First-principles data

Within r2SCAN, RhY$_3$P (No. 63) is found to have a formation energy of -1.0 eV/atom. YAgSn (P63mc) was studied in r2SCAN, where its formation energy equals -0.7 eV/atom. BaInGa (C2/m) was studied in r2SCAN, where its formation energy equals -0.6 eV/atom. SnPdYNa (No. 216) was studied in r2SCAN, where its formation energy equals -0.6 eV/atom.